{"formula": "Sr2GaAl2Ge", "sg": "Pmm2", "case": "+0.75% (100) biaxial strain", "xc": "GGA-PBEsol", "unit-cell parameter a [Å]": 4.334, "cell length b [Å]": 4.738, "c lattice constant [Å]": 7.565, "mass density [g/cc]": 3.972, "mean NN distance [Å]": 2.815, "minimum first-shell distance around Al [Å]": 2.490}
{"formula": "MnFeGa2F10", "sg": "C2/m", "xc": "GGA-PBE", "unit-cell parameter a [Å]": 10.07, "cell length b [Å]": 3.787, "c lattice constant [Å]": 10.07, "mass density [g/cc]": 3.873, "mean NN distance [Å]": 1.915, "β angle of the conventional unit cell [°]": 100.6}
{"formula": "HfTi2VO8", "sg": "Pm", "case": "+1.6% axial strain in the [100] direction", "xc": "r²SCAN", "unit-cell parameter a [Å]": 4.688, "cell length b [Å]": 3.036, "c lattice constant [Å]": 9.161, "mass density [g/cc]": 5.771, "mean NN distance [Å]": 1.918, "minimum first-shell distance around O [Å]": 1.799}
{"formula": "ZrTiN2O", "sg": "Cm", "case": "at 20 GPa", "xc": "GGA-PBEsol", "unit-cell parameter a [Å]": 12.80, "cell length b [Å]": 3.097, "c lattice constant [Å]": 7.790, "mass density [g/cc]": 6.037, "mean NN distance [Å]": 1.987, "minimum first-shell distance around N [Å]": 1.878}